{"formula": "Ta4N5", "sg": "I4/m", "case": "carbon trapped by the nitrogen vacancy, energetically preferred N site, 5 Ta in the coordination shell of C", "xc": "DFT (r2SCAN)", "remark": "rough, from a coarse k-mesh", "V_rel [Å3]": 2.7}
{"formula": "amorphous 2:1:3 indium-gallium-zinc oxide", "case": "O atom (neighbours Zn at 2.04 Å (which has 4 O), In at 2.19 Å (5 O), In at 2.22 Å (5 O), Zn at 2.27 Å (4 O); 3.88 Å from the defect) at interstitial H (charge -1; as H on metal; nearest metals In at 1.9 Å, In at 2.0 Å, In at 3.0 Å, Zn at 3.5 Å and Zn at 3.6 Å)", "xc": "LAK on r2SCAN geometries", "remark": "such values missed their lab check; a learned potential made the glass; usually not the lowest form at this charge; includes a lasting rearrangement of the glass", "¹⁷O quadrupole coupling constant (C_Q) [MHz]": 2.80, "EFG asymmetry parameter η": 0.75}
{"formula": "In(OH)2(H2O)-OIn(OH)2(H2O) + HF2⁻ + NH4⁺ in water, first intermediate of In-O bond cleavage (cluster model of In2O3)", "case": "3 further explicit waters, etchant at 1 mol/L, its parts already together, a path on which the metal first binds the new group; at this point: with the bond whole and a new group other than water on the metal", "xc": "B3LYP-D4/C-PCM", "r(In–O_leaving) [Å]": 2.134, "In–F bond distance (new bond) [Å]": 2.127, "new bond–leaving group bond angle [degrees]": 88}
{"formula": "bare, unpassivated (0001) surface of the α polymorph of Al2O3", "case": "surface O atom (bonded to Al, and to W of the adsorbate; 1.4 Å above the adsorbate-free surface's top heavy atom) beside reacted WOCl4 (split into Cl2OW (on Al and O) and 2 × Cl (on Al)), adsorption density 0.73 nm⁻²", "xc": "PBEsol ΔSCF on r2SCAN+rVV10 geometries", "remark": "its lab check passed, but had no case like this; other products may be lower; less sure, as electrons probably drifted into a level that the hole pulls down", "O 1s binding energy (referenced to the vacuum level of the adsorbate-free surface, calibrated to one measured line) [eV]": 536.53, "O 1s binding energy shift relative to the substrate peak [eV]": 1.07}